At the harmonic transition-state theory on r2SCAN+rVV10//rev-vdW-DF2 level, Si<sub>2</sub>H<sub>6</sub>* → SiH<sub>3</sub>SiH<sub>2</sub>* + H* on Rh(111) with 2.5 Me-amd per nm² (1.57 nm² cell, Me-amd: N,N'-dimethylacetamidinate) (remark: the same calculation in rev-vdW-DF2 missed its lab check on clean surfaces' barriers; the saddle has no imaginary mode on a rigid slab; the saddle is mainly another motion than the bond's breaking; the slab's lower magnetic state isn't used; further bonds break past the saddle) shows a log10 of the unblocked reaction probability per gas-surface encounter at 300 °C (no blocking by the layer) of -2.6.

According to r2SCAN with HSE06 band edges, an Au<sub>i</sub> center in zinc-blende BN (at the chemical-potential limit giving the lowest formation energy, Δμ(Au) = 0 eV (elemental reference)) (remark: a lower state may be missing; not converged with the cell's size; not checked against measurements) has a formation energy in the 0 charge state with the Fermi level at the valence band maximum of 20.99 eV.

At the DD-PBE0 on HSE06 geometries level, La on Zr's site next to La on Zr's site in monoclinic ZrO2 in P21/c (charge -1, spin 1/2, about C1 symmetry, nucleus: Zr with 7 O at 2.05 to 2.27 Å, 2.18 Å from the atom with the most spin) (remark: this charge is never the stable one; the isotropic part lacks core polarization) shows a b(⁹¹Zr) (axial hf coupling, A∥ = a + 2b) of 0.38 MHz.

According to r2SCAN on HSE06 geometries, a S<sub>O</sub> center in Hf1 O4 Zr1 in Pc, #7 (polar orthorhombic phase, Hf and Zr in alternate (001) planes, charge +3, spin 1/2, on the O site with 2 Hf and 1 Zr at a mean 2.11 Å, about C1 symmetry, nucleus: O with 2 Hf at 2.11 to 2.43 Å and 2 Zr at 2.24 to 2.27 Å, 2.54 Å from the atom with the most spin) (remark: this charge is never the stable one) has a ¹⁷O quadrupole coupling constant of -1.19 MHz and a net unpaired spin inside the atomic Voronoi polyhedron of 0.025 electrons.

According to r²SCAN, an In atom (bonded to 5 O; 3.97 Å from the defect) at an O vacancy with one H 2.8 Å away (charge -1; as H on metal; the missing O was bonded to 3 In and 1 Ga; the metals nearest to the vacant site are Ga at 1.4 Å, In at 2.0 Å, In at 2.5 Å, In at 3.6 Å and Ga at 3.9 Å) in amorphous mixed oxide of indium, gallium and zinc in the atomic proportions 3:1:1 (remark: not checked against measurements; a learned potential made the glass; metals trap two of the electrons, and in HSE06 such forms are almost never as stable as charge +1; without the cell's charged background, about 0.2 eV higher per unit of positive charge; with the core hole its sign may differ) has an initial-state indium 1s core-electron binding energy minus its mean value in the film without defects of 0.10 eV and an initial-state ΔBE(In 1s) vs. the same atom without the defect of -0.04 eV.

According to HSE06 on r2SCAN geometries, an O atom (neighbours Zn at 1.94 Å (which has 4 O), Zn at 1.95 Å (4 O), Zn at 1.97 Å (4 O), Zn at 2.09 Å (4 O); 2.63 Å from the defect) at interstitial H (charge -1; as H on metal; nearest metals Zn at 1.8 Å, Zn at 1.8 Å, Zn at 2.6 Å, Zn at 2.8 Å and Zn at 2.8 Å) in amorphous Ga-Zn oxide (Ga:Zn = 1:5) (remark: such values missed their lab check; a learned potential made the glass; usually not the lowest form at this charge) has a C_Q(¹⁷O) of 3.05 MHz and an asymmetry parameter η of the electric field gradient tensor of 0.56.

According to r²SCAN, the (10-10) face of hexagonal Re in P6<sub>3</sub>/mmc, #194 (bulk cleaved between atomic layers separated by 1.59 Å, 16.7 Å slab, 1×1 in-plane cell, outermost Re after relaxation) (remark: in r2SCAN the structure is unstable, or nearly so, even before it's strained) has an outward displacement from the ideal bulk position of -0.14 Å, an in-plane shift Δr<sub>∥</sub> from the bulk lattice site of 0.00 Å, a net Bader charge of -0.11 e and a shortest Re-Re interatomic distance of 2.643 Å.

According to r2SCAN ΔSCF on r2SCAN+rVV10 geometries, an O atom (in C4H13N2O3Si; bonded to 2 O) of the adsorbed product of the step O-SiH(NMe2)2* + O3 → O-Si(NMe2)2(OOOH)* (earlier: SiH(NMe2)3 binds at O-H and loses NMe2 as HNMe2) on hydroxylated α-cristobalite SiO<sub>2</sub>(101) (single silanols, 4.9 OH/nm²) (areal coverage of 0.61 per square nanometer) (remark: not checked against measurements; the product may have lower forms) has an initial-state part of the O 1s shift (relative to O bonded to 2 O in gaseous O3) of -4.27 eV.

At the binary-encounter-Bethe (BEB) theory on Hartree-Fock orbitals with an ωB97M-V threshold level, gaseous VI2 (name: vanadium diiodide) (remark: not checked against measurements; its ionization threshold is unsure) shows an electron-impact ionization rate constant (Maxwellian EEDF, T<sub>e</sub> = 2 eV) of 7.6e-16 m³/s, an electron-impact ionization rate constant (Maxwellian EEDF, T<sub>e</sub> = 3 eV) of 5.5e-15 m³/s, an electron-impact ionization rate constant (Maxwellian EEDF, T<sub>e</sub> = 5 eV) of 3e-14 m³/s and an electron-impact ionization rate constant (Maxwellian EEDF, T<sub>e</sub> = 10 eV) of 1.3e-13 m³/s.

At the RPBE on r2SCAN geometries level, substitutional Re on the Cu site in amorphous Cu<sub>50</sub>Ta<sub>50</sub> (mean of the per-site values) (remark: not checked against measurements; a learned potential made the glass; only 2 sites gave a value) shows a substitutional formation energy referenced to bulk Re and bulk Cu of -0.12 eV.

According to r²SCAN, an In atom (bonded to 5 O and 1 H; to 6 O without the defect; 2.07 Å from the defect) at an O vacancy holding one H (charge -1; as H on metal; the missing O was bonded to 3 In and 1 Ga; nearest metals In at 1.9 Å, Ga at 2.1 Å, In at 2.1 Å, In at 2.6 Å and In at 3.3 Å) in amorphous InGaO_x (In/Ga = 2/1) (remark: such values missed their lab check, which had only other elements; a learned potential made the glass; the structure isn't a minimum in HSE06; it may ionize in a larger cell; metals trap two of the electrons, and in HSE06 such forms are almost never as stable as charge +1) has a ¹¹⁵In quadrupole coupling C_Q (eQV_zz/h) of -203 MHz and an asymmetry parameter η of the electric field gradient tensor of 0.07.

At the r2SCAN+rVV10 level, a shorted capacitor of tetragonal (P4mm) KNbO3 (001) between Au(001) electrodes (16 cation planes thick, ending in NbO2 below and KO above, fcc Au strained to fit the film, abrupt single-domain model, polarized toward the top interface, reached by spontaneous reversal from the opposite polarity, planes counted from the interface that the polarization points away from) (remark: not checked against measurements) shows an average atoms-in-molecules (AIM) charge per cation in cation layer 13 of 2.84 e, an average atoms-in-molecules (AIM) charge per cation in cation layer 14 of 0.84 e, an average atoms-in-molecules (AIM) charge per cation in cation layer 15 of 2.81 e and an average atoms-in-molecules (AIM) charge per cation in cation layer 16 of 0.83 e.